Computed values

We ran BLYP on a (100) film of Fe7Ni3 (about 13 Å thick ({110} on the underlying cubic axes), with Mn for the outermost Fe) and found that its DOS near E_F (about ±0.2 eV) is 1.015 states/eV per atom, its spin polarization P close to the Fermi level is -40.11 % and its largest single-site spin moment (m_max) is 3.881 μ_B.
When Ag2H2F5(100) in Immm, orthorhombic (3.5 Å film) is calculated with DFT-LDA, the DOS near E_F (about ±0.2 eV) is 0.378 states/eV per atom.
We ran r²SCAN on ordered Hf0.5Zr0.5N in Pmmn, orthorhombic and found that its DOS near E_F (about ±0.2 eV) is 0.296 states/eV per atom.
When Pt3AgGa2 in P4/mmm, tetragonal is calculated with GGA-PBEsol, the DOS near E_F (about ±0.2 eV) is 0.339 states/eV per atom, the G_Hill is 43.40 GPa, the Hill Young's modulus E_H is 121.0 GPa, the c11 is 291.6 GPa, the c12 is 116.1 GPa and the c13 is 167.0 GPa.
We ran GAM on VHf2NbC4(010) in C2/m, monoclinic (4.7 Å film) and found that its DOS near E_F (about ±0.2 eV) is 0.520 states/eV per atom.
We ran DFT-LDA on a film with its surfaces parallel to the (100) planes of Ir3Ni (about 8 Å thick) and found that its DOS near E_F (about ±0.2 eV) is 1.587 states/eV per atom.
When ZrNb2C2(100) in Immm, orthorhombic (4.8 Å film) is calculated with HSEsol, the DOS near E_F (about ±0.2 eV) is 0.532 states/eV per atom.
When NbIrIn in P-62m is calculated with GGA-PBEsol, the DOS near E_F (about ±0.2 eV) is 0.433 states/eV per atom, the G_Hill is 92.00 GPa, the Hill Young's modulus E_H is 240.7 GPa, the c11 is 354.2 GPa, the c12 is 181.8 GPa and the c13 is 123.7 GPa.